Computed values

With r2SCAN on HSE06 geometries, we obtain for Al_{Si}-Cl_{C} in 4H-SiC [P6₃mc] (4H polytype, charge +1, spin 1/2, on the hexagonal site of C and the hexagonal site of Si, about Cs symmetry, nucleus: C with 4 Si at 1.88 to 1.89 Å, 4.39 Å from the atom with the most spin) (remark: in a test radical the isotropic part was over 25% off the all-electron value) an isotropic ¹³C hyperfine coupling a of 23.1 MHz and an axial ¹³C hyperfine coupling b (A∥ = a + 2b) of 1.43 MHz. With r2SCAN on HSE06 geometries, we obtain for Mg_{C}-Sn_{C} in diamond (C) (charge +2, spin 1, about C3v symmetry, nucleus: C with 4 C at 1.51 to 1.56 Å, 1.51 Å from the atom with the most spin, mean of 6 alike) (remark: probably depends on the cell's size; in a test radical the isotropic part was over 25% off the all-electron value) an isotropic ¹³C hyperfine coupling a of -3.17 MHz and an axial ¹³C hyperfine coupling b (A∥ = a + 2b) of 1.15 MHz.